{"formula": "the aqueous cleavage of the In-O bond of In(OH)2(H2O)-OIn(OH)2(H2O) (a cluster model of In2O3) by NH3", "case": "3 further explicit waters, etchant at 1 mol/L, a path on which the metal first binds the new group", "xc": "ωB97M-V/SMD//B3LYP-D4", "remark": "this method missed its lab check; includes the metal's uptake of water; the metal may hold too few waters; forms with a further bridge, which can be much lower, were left out", "electronic energy of the reactant complex relative to the isolated reactants [kJ/mol]": -115.0, "electronic energy of the first transition state (In-N bond formation) relative to the separated reactants [kJ/mol]": -89.0, "ΔE_el of the intermediate vs. separated reactants (scissile bond intact, new non-aqua ligand on the metal) [kJ/mol]": -145.7, "E_el(TS2, In–O cleavage) − E_el(separated reactants) [kJ/mol]": -106.4, "product complex (PC) electronic energy relative to infinitely separated reactants [kJ/mol]": -110.5}
{"formula": "F⁻-assisted aqueous reaction Si(OH)3-NH2 + H2O (Si–N cleavage, silicon nitride cluster model)", "case": "extra explicit waters: 3, etchant: 1 M, mechanism: associative", "xc": "ωB97M-V/SMD//B3LYP-D4", "remark": "this method missed its lab check", "electronic energy of the reactant complex relative to the isolated reactants [kJ/mol]": -59.3, "electronic energy of the first transition state (Si-O bond formation) relative to the separated reactants [kJ/mol]": -13.3, "electronic energy of the intermediate adduct with respect to the isolated reactants [kJ/mol]": -17.0, "electronic energy of TS2 (Si-N bond cleavage and H transfer) relative to the separated reactants [kJ/mol]": 0.5, "product complex (PC) electronic energy relative to infinitely separated reactants [kJ/mol]": -107.0}
{"formula": "Si-H bond breaking by aqueous OH⁻ etchant on silicon (SiH(SiH3)2-H cluster model)", "case": "1 further explicit water, etchant at 1 mol/L, associative path", "xc": "ωB97M-V/SMD//B3LYP-D4", "remark": "this method missed its lab check; with so few waters the separated reactants lie too high, so the etchant seems too reactive", "electronic energy of the reactant complex relative to the isolated reactants [kJ/mol]": -12.1, "electronic energy of the first transition state (Si-O bond formation) relative to the separated reactants [kJ/mol]": -16.1, "electronic energy of the intermediate adduct with respect to the isolated reactants [kJ/mol]": -42.2, "second-transition-state electronic energy ΔE measured from the isolated reactants (Si–H bond scission accompanied by H transfer) [kJ/mol]": -0.3, "product complex (PC) electronic energy relative to infinitely separated reactants [kJ/mol]": -86.3}
{"formula": "aqueous cleavage of the Si-O bond of Si(CH2SiH3)(OH)2-OSiH3 (a cluster model of a low-k film or a silane's monolayer) by HF2⁻", "case": "extra explicit waters: 3, etchant: 1 M, mechanism: associative", "xc": "ωB97M-V/SMD//B3LYP-D4", "remark": "this method missed its lab check", "electronic energy of the reactant complex relative to the isolated reactants [kJ/mol]": -55.6, "electronic energy of the first transition structure (Si–F formation accompanied by H transfer) measured from the reactants at infinite separation [kJ/mol]": -2.1, "electronic energy of formation of the first intermediate (adduct) from the isolated reactants [kJ/mol]": -42.3, "electronic energy of the transition state involving 3 hydrogen transfers (TS2) referenced to the infinitely separated reactants [kJ/mol]": 18.5, "INT2 (adduct) electronic energy relative to infinitely separated reactants [kJ/mol]": -37.2, "E_elec of the Si–O cleavage/H-transfer transition state TS3 relative to the sum of the isolated reactant energies [kJ/mol]": -14.5}
{"formula": "aqueous-phase Si–N bond breaking by H3PO4 in silicon nitride modeled by the Si(NH2)2F-NHSiH3 cluster", "case": "extra explicit waters: 3, etchant: 1 M, mechanism: associative", "xc": "ωB97M-V/SMD//B3LYP-D4", "remark": "this method missed its lab check", "electronic energy of the reactant complex relative to the isolated reactants [kJ/mol]": -61.1, "electronic energy of the first transition state (Si-O bond formation) relative to the separated reactants [kJ/mol]": -53.8, "electronic energy of formation of the first intermediate (adduct) from the isolated reactants [kJ/mol]": -110.5, "electronic energy of the transition state involving 2 hydrogen transfers (TS2) referenced to the infinitely separated reactants [kJ/mol]": -79.5, "INT2 (adduct) electronic energy relative to infinitely separated reactants [kJ/mol]": -144.3, "electronic energy of TS3 (Si–O bond formation) relative to separated reactants [kJ/mol]": -125.7}
{"formula": "Ge-Sn bond breaking by F⁻(aq) in GeSn modeled as a Ge(OH)3-SnH3 cluster", "case": "extra explicit waters: 3, etchant: 1 M, mechanism: associative", "xc": "ωB97M-V/SMD//B3LYP-D4", "remark": "this method missed its lab check", "electronic energy of the reactant complex relative to the isolated reactants [kJ/mol]": -51.4, "electronic energy of the first transition state (Ge-F bond formation) relative to the separated reactants [kJ/mol]": -33.0, "electronic energy of formation of the first intermediate (adduct) from the isolated reactants [kJ/mol]": -41.9, "E_el(TS2, Ge–Sn cleavage) − E_el(separated reactants) [kJ/mol]": 23.3, "E_elec rel. to isolated reactants (2nd intermediate, bond broken, new group on centre) [kJ/mol]": 18.6, "electronic energy of TS3 (Ge–O bond formation) relative to separated reactants [kJ/mol]": 25.1}
{"formula": "Ge–Sn bond cleavage in GeH2(OH)-SnH3 (a cluster model of GeSn) by HF in aqueous solution", "case": "extra explicit waters: 3, etchant: 1 M, mechanism: associative", "xc": "ωB97M-V/SMD//B3LYP-D4", "remark": "this method missed its lab check", "electronic energy of the reactant complex relative to the isolated reactants [kJ/mol]": -34.1, "E_elec rel. to isolated reactants (TS1, Ge-F formation, 4 × H transfer) [kJ/mol]": 11.9, "electronic energy of formation of the first intermediate (adduct) from the isolated reactants [kJ/mol]": -49.0, "electronic energy of TS2 (Ge-Sn bond cleavage and H transfer) relative to the separated reactants [kJ/mol]": 66.2, "E_elec rel. to isolated reactants (2nd intermediate, bond broken, new group on centre) [kJ/mol]": 49.7, "electronic energy ΔE of the third TS (transfer of H) measured from the isolated reactants [kJ/mol]": 74.8}
{"formula": "splitting of Si(GeH3)(OH)2-GeH3 (model cluster for SiGe) at its Si–Ge bond by the OH⁻ anion together with the N(CH3)4⁺ cation in aqueous medium", "case": "3 additional explicit water molecules, 1 M preassociated etchant, associative pathway", "xc": "ωB97M-V/SMD//B3LYP-D4", "remark": "this method missed its lab check", "electronic energy of the reactant complex relative to the isolated reactants [kJ/mol]": -89.1, "electronic energy of the first transition state (Si-O bond formation) relative to the separated reactants [kJ/mol]": -47.4, "electronic energy of formation of the first intermediate (adduct) from the isolated reactants [kJ/mol]": -85.2, "E_el(TS2, Si–Ge cleavage) − E_el(separated reactants) [kJ/mol]": -79.6, "E_elec rel. to isolated reactants (2nd intermediate, bond broken, new group on centre) [kJ/mol]": -119.8, "electronic energy ΔE of the third TS (transfer of H) measured from the isolated reactants [kJ/mol]": -91.5}
{"formula": "aqueous cleavage of the Al-O bond of Al(OH)2(H2O)-OSi(OH)3 (a cluster model of a silicate of Al) by HO2⁻ (keeping its O-O bond)", "case": "1 M etchant, 3 more waters treated explicitly, bond from the metal to the incoming group forms first", "xc": "ωB97M-V/SMD//B3LYP-D4", "remark": "this method missed its lab check; includes the metal's uptake of water; the metal may hold too few waters; forms with a further bridge, which can be much lower, were left out", "electronic energy of the reactant complex relative to the isolated reactants [kJ/mol]": -152.4, "E_elec rel. to isolated reactants (TS1, Al-O formation, 2 × H transfer) [kJ/mol]": -82.1, "E_el(INT1, bond intact, new non-water group on the metal) − E_el(separated reactants) [kJ/mol]": -140.9, "electronic energy of the transition state involving 2 hydrogen transfers (TS2) referenced to the infinitely separated reactants [kJ/mol]": -74.3, "ΔE_el of INT2 vs. separated reactants (scissile bond intact, new non-aqua ligand on the metal) [kJ/mol]": -97.9, "E_elec(TS3, Al–O cleavage) − ΣE_elec(isolated reactants) [kJ/mol]": -89.9}
{"formula": "aqueous-phase Si–N bond breaking by HCl in silicon nitride modeled by the Si(NH2)2(OH)-NHSiH3 cluster", "case": "3 additional explicit water molecules, 1 M preassociated etchant, associative pathway", "xc": "ωB97M-V/SMD//B3LYP-D4", "remark": "this method missed its lab check", "electronic energy of the reactant complex relative to the isolated reactants [kJ/mol]": -95.7, "E_elec rel. to isolated reactants (TS1, Si-O formation, 3 × H transfer) [kJ/mol]": -38.0, "electronic energy of formation of the first intermediate (adduct) from the isolated reactants [kJ/mol]": -157.4, "electronic energy of the transition state involving 3 hydrogen transfers (TS2) referenced to the infinitely separated reactants [kJ/mol]": -62.2, "INT2 (adduct) electronic energy relative to infinitely separated reactants [kJ/mol]": -131.4, "electronic energy of TS3 (Si–Cl bond formation) relative to separated reactants [kJ/mol]": -63.4}
{"formula": "hydrolysis of the Si–Si bond in the SiGe cluster model SiH2(OH)-Si(SiH3)2GeH3 in aqueous solution", "case": "direct reaction in pure water with 3 more waters included explicitly, no intermediate adduct", "xc": "ωB97M-V/SMD//B3LYP-D4", "remark": "this method missed its lab check", "electronic energy of the reactant complex relative to the isolated reactants [kJ/mol]": -37.9, "electronic energy of the first transition state relative to the separated reactants (Si-O forms, Si-Si breaks and H transfer) [kJ/mol]": 25.4, "electronic energy of the post-cleavage intermediate (new group on the central atom) minus the sum of the electronic energies of the isolated reactants [kJ/mol]": -5.6, "electronic energy of the hydrogen-transfer transition state (TS2) referenced to the infinitely separated reactants [kJ/mol]": 8.6, "product complex (PC) electronic energy relative to infinitely separated reactants [kJ/mol]": -120.2}
{"formula": "aqueous cleavage of the Si-C bond of Si(OH)3-CH2NH2 (a cluster model of a low-k film, as made or after a plasma) by acid hydrolysis with H3O⁺", "case": "extra explicit waters: 3, etchant: 1 M, mechanism: associative", "xc": "ωB97M-V/SMD//B3LYP-D4", "remark": "this method missed its lab check", "electronic energy of the reactant complex relative to the isolated reactants [kJ/mol]": -122.1, "electronic energy of the first transition state (Si-O bond formation) relative to the separated reactants [kJ/mol]": -86.3, "electronic energy of the intermediate adduct with respect to the isolated reactants [kJ/mol]": -89.1, "electronic energy of the second transition state (Si–C bond breaking with 2 hydrogen transfers) with respect to the isolated reactants [kJ/mol]": 41.0, "product complex (PC) electronic energy relative to infinitely separated reactants [kJ/mol]": -228.6}
{"formula": "the aqueous oxidation of the Ga-As bond of Ga(OH)2(H2O)-AsH2 (a cluster model of GaAs) by Cl2", "case": "3 further explicit waters, etchant at 1 mol/L", "xc": "ωB97M-V/SMD//B3LYP-D4", "remark": "this method missed its lab check; includes the metal's uptake of water; the metal may hold too few waters", "electronic energy of the reactant complex relative to the isolated reactants [kJ/mol]": -64.4, "product complex (PC) electronic energy relative to infinitely separated reactants [kJ/mol]": -380.2}
{"formula": "wet-etch step in which OH⁻(aq) breaks the Si-Si bond of Si(GeH3)(SiH3)(OH)-SiH3 (cluster model of SiGe)", "case": "extra explicit waters: 3, etchant: 1 M, mechanism: associative", "xc": "ωB97M-V/SMD//B3LYP-D4", "remark": "this method missed its lab check", "electronic energy of the reactant complex relative to the isolated reactants [kJ/mol]": -80.2, "electronic energy of the first transition state (Si-O bond formation) relative to the separated reactants [kJ/mol]": -35.2, "electronic energy of formation of the first intermediate (adduct) from the isolated reactants [kJ/mol]": -71.5, "ΔE_el(TS2, Si–Si cleavage) vs. separated reactants [kJ/mol]": -40.9, "E_elec rel. to isolated reactants (2nd intermediate, bond broken, new group on centre) [kJ/mol]": -62.9, "electronic energy ΔE of the third TS (transfer of H) measured from the isolated reactants [kJ/mol]": -51.2}
{"formula": "aqueous Ge–O bond-breaking reaction between H2O and Ge(OH)3-OSi(OH)3 (a molecular model of the oxide of SiGe)", "case": "model with 3 extra explicit waters, reacting associatively in pure water", "xc": "ωB97M-V/SMD//B3LYP-D4", "remark": "this method missed its lab check", "electronic energy of the reactant complex relative to the isolated reactants [kJ/mol]": -62.2, "electronic energy of the first transition state (Ge-O bond formation) relative to the separated reactants [kJ/mol]": -39.6, "electronic energy of formation of the first intermediate (adduct) from the isolated reactants [kJ/mol]": -51.7, "electronic energy of the transition state involving 2 hydrogen transfers (TS2) referenced to the infinitely separated reactants [kJ/mol]": -20.4, "INT2 (adduct) electronic energy relative to infinitely separated reactants [kJ/mol]": -25.1, "electronic energy ΔE of the third TS (transfer of H) measured from the isolated reactants [kJ/mol]": -14.8}
{"formula": "Sn–O bond cleavage in Sn(OH)3-OSn(OH)3 (SnO2 cluster model) by HO2⁻ in aqueous solution with the anion's O–O bond left intact", "case": "1 M etchant, 3 more waters treated explicitly, bond from the metal to the incoming group forms first", "xc": "ωB97M-V/SMD//B3LYP-D4", "remark": "this method missed its lab check; includes the metal's uptake of water; the metal may hold too few waters; forms with a further bridge, which can be much lower, were left out", "electronic energy of the reactant complex relative to the isolated reactants [kJ/mol]": -195.3, "electronic energy of the first transition state (Sn-O bond formation) relative to the separated reactants [kJ/mol]": -192.0, "E_el(INT1, bond intact, new non-water group on the metal) − E_el(separated reactants) [kJ/mol]": -203.7, "electronic energy of the transition state involving 2 hydrogen transfers (TS2) referenced to the infinitely separated reactants [kJ/mol]": -175.3, "ΔE_el of INT2 vs. separated reactants (scissile bond intact, new non-aqua ligand on the metal) [kJ/mol]": -212.2, "E_elec(TS3, Sn–O cleavage) − ΣE_elec(isolated reactants) [kJ/mol]": -168.9}